Within r2SCAN with HSE06 band edges, a vanadium atom occupying a carbon lattice site in 3C-carborundum (remark: less sure for a partly filled d or f shell; this method missed its lab check) is found to have a transition level above valence band (+2/+1) of 1.33 eV, a transition level below conduction band (+2/+1) of 0.90 eV, a transition level above valence band (+1/0) of 1.87 eV and a transition level below conduction band (+1/0) of 0.36 eV.
N2_ads on molybdenum (110) was studied in optB88-vdW//rev-vdW-DF2 (remark: the same calculation in rev-vdW-DF2 missed its lab check on binding energies), where its harmonic free energy of adsorption at 10 Pa (200 °C) equals -0.34 eV, its harmonic free energy of adsorption at 10 Pa (300 °C) equals -0.09 eV and its harmonic free energy of adsorption at 10 Pa (400 °C) equals 0.15 eV.
a 4-atom Cu cluster on bare CoSi2(111), ending in a Si-Co-Si trilayer (unreacted adsorbed state) was studied in RPBE (remark: the same calculation in r2SCAN+rVV10 missed its lab check; the flat form isn't level), where its energy of the heaped or upright form less the flat-lying form equals 1.40 eV.
Within PBEsol on HSE06 geometries, an interstitial hydrogen atom adjacent to an interstitial hydrogen atom in monoclinic hafnium(IV) oxide (space group P2_1/c, No. 14) (charge +1, spin 1/2, about C1 symmetry, nucleus: Hf with 7 O at 2.05 to 2.24 Å, 3.33 Å from the atom with the most spin) (remark: hardly checked against measurements for such a metal; this charge is never the stable one; the orbital term is left out, and may be large; the isotropic part lacks core polarization) is found to have an isotropic ¹⁷⁷Hf hyperfine coupling a of 14.7 MHz and an axial ¹⁷⁷Hf hyperfine coupling b (A∥ = a + 2b) of -1.03 MHz.
Within r2SCAN ΔSCF, an interstitial carbon atom in α-aluminum(III) oxide (charge +2, atom: O with 1 C at 1.51 Å and 3 Al at 1.96 to 2.05 Å, 1.5 Å from the defect) (remark: such values missed their lab check; metastable, as the same atoms form a lower defect) is found to have a core-level O 1s binding-energy shift (relative to the perfect crystal) of 2.58 eV, an initial-state part of the O 1s shift (relative to the perfect crystal) of 2.94 eV and a final-state (screening) part of the O 1s shift (relative to the perfect crystal) of -0.36 eV.
A mercury atom occupying a silicon lattice site in β-trisilicon tetranitride (space group P6_3/m, No. 176) (N↑ − N↓ equivalent to 1 μB at q = -1 and 0 μB at q = -2) was studied in HISS (remark: such values missed their lab check), where its emission width at 0 K (electron capture at charge -1) equals 0.52 eV and its emission width at 0 K (hole capture at charge -2) equals 0.48 eV.
Within r²SCAN, Al0.67Sc0.33N (wurtzite), Gd content 8.33% of cation sites (0 GPa, Al28Sc16Gd4N48 quasirandom supercell, single configuration) (remark: not checked against measurements) is found to have a lattice constant a of 3.329 Å and a lattice constant c of 5.064 Å.
the gas-phase dissociative ionization e⁻ + InH(NEt2) → In(NEt2)⁺ + H + 2 e⁻ was studied in r2SCAN-D4//ωB97X-D3(BJ) (remark: not checked against measurements), where its thermochemical threshold energy at 0 K equals 7.79 eV.
HCl adsorbed on Si-terminated ZrSi2(021) (axes c < a < b) was studied in optB88-vdW//rev-vdW-DF2 (remark: the same calculation in rev-vdW-DF2 missed its lab check; some starts fell apart, so it may be short-lived), where its adsorption energy (negative if bound) equals -0.25 eV.
Within PBEsol on HSE06 geometries, a nitrogen atom occupying an oxygen lattice site in low quartz (silicon(IV) oxide) (charge 0, spin 1/2, about C1 symmetry, nucleus: Si with 3 O at 1.61 to 1.62 Å and 1 N at 1.70 Å, 1.7 Å from the atom with the most spin, mean of 2 alike) (remark: the isotropic part lacks core polarization) is found to have an isotropic ²⁹Si hyperfine coupling a of 34.7 MHz and an axial ²⁹Si hyperfine coupling b (A∥ = a + 2b) of -0.67 MHz.
Within r²SCAN, an O atom (bonded to 1 In, 1 Ga and 1 Zn; 3.52 Å from the defect) at an O vacancy (charge +2; the missing O was bonded to 3 In; nearest metals In at 2.2 Å, In at 2.9 Å, In at 3.0 Å, Zn at 3.1 Å and Ga at 3.6 Å) in amorphous oxide with a metal composition of In:Ga:Zn = 2:1:2 (remark: not checked against measurements; a learned potential made the glass; without the cell's charged background, about 0.2 eV higher per unit of positive charge; with the core hole its sign may differ) is found to have an initial-state O 1s binding-energy shift (relative to its element's mean in the defect-free film) of 0.04 eV and an initial-state O 1s binding-energy shift (relative to the same atom without the defect) of 0.07 eV.
the formation of the VBr3⁺/O⁻ ion pair in electron collisions with free VOBr3 molecules was studied in B2GP-PLYP-D3(BJ)//ωB97X-D3(BJ) (remark: not checked against measurements), where its thermochemical threshold energy at 0 K equals 13.70 eV.
RuF adsorption on Ru/Si-terminated CsCl-type RuSi(110) was studied in rev-vdW-DF2 (remark: this method missed its lab check), where its formation energy (against Ru(s), HF(g) and H2(g)) equals 0.88 eV.
A C atom (in CO; bonded to O, and to 3 Ru of the surface) of reacted RuCpEt(CO)2 (split into C8H10ORu (on Ru) and CO (on Ru)) on clean Ru(0001) (adsorbed at a surface density of 0.99 × 10¹⁴ per cm²) was studied in r2SCAN ΔSCF on r2SCAN+rVV10 geometries (remark: its lab check passed, but had no case like this; other products may be lower), where its core-level C 1s binding energy (from the Fermi level, calibrated to one measured line) equals 284.93 eV.
wurtzite AlN with Li on 8.33% of the cation sites and P on 8.33% of the cation sites (stress-free, one quasi-random Al40Li4P4N48 cell) was studied in r2SCAN+rVV10, where its density equals 3.194 g/cm³, its effective polar phonon frequency (perpendicular to c) equals 616 cm-1 and its effective polar phonon frequency (along c) equals 524 cm-1.
An F atom (in C4F5; bonded to C; F-C 1.30 Å) of reacted hexafluorobutadiene (split into F (on Ir) and C4F5 (on Ir and O)) on Ir(111) with a quarter monolayer of O adsorbed at fcc hollows in a (2×2) pattern (adsorbed at a surface density of 0.98 × 10¹⁴ per cm²) was studied in PBEsol ΔSCF on r2SCAN+rVV10 geometries (remark: its lab check passed, but had no case like this; other products may be lower), where its core-level F 1s binding energy (from the Fermi level, calibrated to one measured line) equals 686.69 eV.